Simulation summary

| Formula | Case | Functional | Remark | Result |
|---|---|---|---|---|
| otherwise clean InAs(110) surface | reaction Cl* + H* → HCl(g) (recombinative desorption) at two bonded surface atoms (In-Cl and As-H), 1.57 nm² cell | RPBE//r²SCAN+rVV10 | not checked against measurements | overall reaction energy, products separated 0.68 eV; reaction energy with products still adsorbed 0.74 eV; desorption energy of the gas-phase product -0.06 eV |
| ferroelectric Pca2_1 Hf₀.₅Zr₀.₅O₂(001) film sandwiched between N-terminated TiN(111) electrodes under short-circuit conditions | 8 cation planes thick, ordered alloy, rock-salt TiN strained to fit the film, abrupt single-domain model, polarization counted from cubic fluorite, with 1/2 O added and 1/2 H added for each outermost cation at its top interface, at the bottom electrode | PBEsol with a finer k-mesh on r²SCAN+rVV10 geometries | the same calculation in r2SCAN+rVV10 missed its lab check; an electrode reconstructed; includes any change in the interface's bonding | ΔΦ_B for electrons (P away from electrode − P toward electrode) -2.07 eV |